According to r2SCAN+rVV10, orthorhombic Cs2TeS2 [Cmc21] has a calculated smallest direct gap of 1.51 eV and a calculated SOC-corrected band gap of 1.48 eV.
At the HSE06 level, LiAgPa2S6 [R3] shows a calculated smallest direct gap of 2.17 eV, a calculated SOC-corrected band gap of 1.90 eV and a calculated minimum direct band gap with spin-orbit coupling of 1.97 eV.
According to HSE06, rhombohedral ZnReF6 [R-3] has a calculated smallest direct gap of 4.07 eV.
At the HSE06 level, monoclinic Na2LaPuS4 [P2/m] shows a calculated smallest direct gap of 2.27 eV.
At the HSE06 level, monoclinic (NH4)2HPO3·H2O [P21/c] shows a calculated smallest direct gap of 7.29 eV and a calculated SOC-corrected band gap of 7.27 eV.
According to HSE06, triclinic C12H16N2O3 [P-1] has a calculated smallest direct gap of 5.52 eV and a calculated SOC-corrected band gap of 5.41 eV.
At the HSE06 level, monoclinic V5S8 [C2/m] shows a calculated smallest direct gap of 1.14 eV.
According to HSE06, orthorhombic BaVF5 [P212121] has a calculated smallest direct gap of 3.68 eV.